Computed values

rhombohedral Ca2NCl [R-3m] by HSE06 -> calculated band gap E_g 3.51 eV
Mn3CoNi12 [P4/mmm] by r2SCAN -> mean net atomic charge of Mn from Bader analysis 0.68 e, mean net atomic charge of Co from Bader analysis 0.23 e, mean net atomic charge of Ni from Bader analysis -0.19 e
trigonal K6TlBr8 [P-31m] by r2SCAN+rVV10 -> hole eff. mass (ab plane) 32 m₀
tachyhydrite (CaMg2Cl6·12H2O) by r2SCAN with spin–orbit coupling -> valence-band spin-splitting energy 0.00 meV, coefficient α of the SOC-induced valence-band spin splitting 0.00 eV Å, conduction-electron spin splitting 0.00 meV, coefficient α of the linear-in-k spin splitting in the conduction band 0.00 eV Å